BaSiF6 (space group R-3m), +2% uniaxial strain along [0001]
functional: GGA-PBEsol
minimum optical phonon frequency ω_min at the Γ point (imaginary modes negative): 20.70 cm-1

Zn4S3Se (space group Amm2)
functional: r2SCAN meta-GGA
mass per unit volume: 4.458 g/cm^3
nearest-neighbor distance averaged over all atoms: 2.347 Å
unit-cell edge length a: 3.860 Å
unit-cell parameter b: 7.721 Å
lattice constant c: 10.91 Å
average of the 4 shortest interatomic distances from the Zn site: 2.364 Å